- CoCuAl (space group No. 107), at 8 GPa: GGA-PBEsol average volume per atom 11.0 Å3/atom
- Rb2HgF6 (space group No. 225), +0.8% uniaxial strain along [001]: r²SCAN theoretical density 5.052 g/cm3, mean distance to the closest neighbouring atom 2.301 Å, shortest Hg–neighbor distance in the first coordination shell 2.086 Å, longest Hg bond length in the first coordination shell 2.108 Å, strain averaged over the two transverse directions -0.422 %
- Hf5Mn4Ru (space group No. 123): GGA-PBEsol (remark: doubtful) E_MCA (positive: easy axis, negative: easy plane) -0.062 meV per atom, uniaxial magnetocrystalline anisotropy constant K_u (positive for easy axis) -0.648 MJ/m³
- AgGaOS (space group P21/c): WC average electron effective mass 0.29 mₑ